Simulation summary

| Formula | Space group | Method | Shear modulus (Hill average) [GPa] | Young's modulus (Hill average) [GPa] | Elastic constant C11 [GPa] | Elastic constant C12 [GPa] | Elastic constant C44 [GPa] | Poisson's ratio (Hill average) |
|---|---|---|---|---|---|---|---|---|
| tin diselenide | Fd-3m, no. 227 | PBE+D3(BJ) | 22.10 | 54.91 | 55.77 | 25.37 | 28.41 | 0.242 |